r²SCAN gives monoclinic LiTl3Te2S6 in C2/m an electrons per atom (filled shells, Tl 6s) of 1.8, a band centre from the valence band top (filled shells, Tl 6s) of -4.72 eV, an electrons per atom (filled shells, Tl 6p) of 1.0, an electrons per atom (filled shells, Te 5s) of 2.0, a band centre from the valence band top (filled shells, Te 5s) of -11.45 eV and an electrons per atom (filled shells, Te 5p) of 3.0.